First-principles data

According to HSE03, HfNCl (Pmmn) has a computed band gap of 3.03 eV. Measurements on HfNCl (β, R-3m) find a band gap of 3.5 eV (indirect, approximate). According to HSE06@PBE, an isolated sheet of Bi2SSeTe (R3m) (3 monolayers) (remark: doubtful) has an ionization potential of 5.90 eV. At the DFT (LDA) level, a sheet of MoReS4 (Pmma) (1 layer) shows a computed band gap of 0.00 eV. According to DFT-PBE, tetragonal PdCoFe$_2$ (P4/mmm, No. 123) has a lowest optical phonon at the zone centre (negative if imaginary) of 113.5 cm⁻¹. At the DFT (LDA) level, triclinic GaAl$_2$In$_3$P$_5$As (P1, No. 1) (remark: doubtful: it includes the strain energy of another functional's geometry) shows an energy of mixing from In3Ga3P5As and In3Al3P5As in the Cm structure of 1.160 meV/atom. According to DFT-PBEsol, $\mathrm{V_{Pd}}$[0] (site 2 of 3) in rhombohedral Pd$_4$Y$_3$ (R$\bar{3}$, No. 148) (28-atom cell, Pd-rich growth conditions) has a formation energy of 1.69 eV. At the DFT-PBE level, the (11$\bar{2}$0) rhombohedral ZnHgS$_2$ surface (R3m, No. 160) (6.0 Å thick layer) shows an electron affinity of 4.36 eV. According to SCAN, the (10-10) surface of α-Ta2C (P-3m1) (13.4 Å film) has a work function of 3.68 eV. At the PBEsol+SOC level, the (100) surface of IrPtGe2 (Pmn21) (3.7 Å film) shows a work function of 4.75 eV. According to DFT-PBEsol, the (11-20) surface of CdHgS2 (P3m1) (4.2 Å film) has a computed smallest direct gap of 1.893 eV. At the DFT-PBEsol level, monoclinic PbHfZr$_2$Si$_2$O$_{12}$ (C2, No. 5) shows a density of 3.643 g/cm³, a mean distance to the nearest neighbour of 1.773 Å, a lattice constant a of 11.29 Å, a lattice constant b of 12.82 Å, a lattice constant c of 5.967 Å and a β of the conventional cell of 120.5 °. According to DFT-PBEsol, the (11$\bar{2}$0) rhombohedral Zn$_2$HgCd$_2$S$_5$ surface (R3m, No. 160) (6.0 Å thick layer) has an ionization potential of 6.02 eV. According to DFT-PBEsol, $\mathrm{V_{O}}$[0] (site 4 of 10) in monoclinic NbAlLu$_4$O$_{10}$ (Cc, No. 9) (32-atom simulation cell, with respect to the elemental phases) (remark: doubtful: it includes the strain energy of another functional's geometry) has a formation energy of 6.17 eV. According to DFT (r2SCAN), the (010) surface of alpha-V2O5 (Pmmn) (11.7 Å film) has a mean distance to the nearest neighbour of 1.698 Å, a distance between the film's outermost nuclei of 10.16 Å and a shortest distance between two atoms of 1.590 Å. According to DFT-PBE, a neutral P vacancy in wurtzite GaP (P63mc) (36-atom cell) (remark: doubtful) has a net spin moment of the cell of 0.213 μB and a largest spin moment on one atom of 0.013 μB. According to DFT (r2SCAN), the (110) orthorhombic SnWTe$_4$ surface (Imma, No. 74) (5.6 Å thick layer) has a density of states within about 0.2 eV of the Fermi level of 0.461 states/eV per atom. At the hybrid DFT (HSE06) level, a 2D sheet of ReNa$_2$I$_4$Br$_2$ shows a largest spin moment on one atom of 2.667 μB. According to DFT (r2SCAN), monoclinic Ga$_3$PAs$_2$ (Cm, No. 8) has a lattice constant a of 6.849 Å, a lattice constant b of 11.86 Å, a lattice constant c of 6.850 Å and a β of the conventional cell of 109.5 °. According to PBE+rVV10L, rhombohedral CoSnO$_3$ (cobalt metastannate) (R$\bar{3}$, No. 148) has a magnetic moment of 0.60 μB/atom. At the DFT-PBEsol level, $\mathrm{V_{C}}$[0] in a sheet of LaCI (24-atom simulation cell, with respect to the elemental phases) shows a formation energy of 1.21 eV. According to DFT-PBE, a sheet of BiSb3S6 (remark: doubtful) has an electron affinity of 4.43 eV. According to DFT (LDA), the (010) monoclinic TiSiN$_2$O surface (Cc, No. 9) (11.6 Å thick layer) (remark: doubtful: it includes the strain energy of another functional's geometry) has a surface energy of 1.71 J/m2. At the DFT (LDA) level, $\mathrm{V_{S}}$[0] (site 3 of 3) in trigonal Mo$_2$S$_3$Te (P3m1, No. 156) (24-atom simulation cell, with respect to the elemental phases) (remark: doubtful: it includes the strain energy of another functional's geometry) shows a formation energy of 3.81 eV. According to DFT-PBE, the (110) cubic indium mononitride surface (14.3 Å thick layer) has a surface energy of 1.26 J/m2.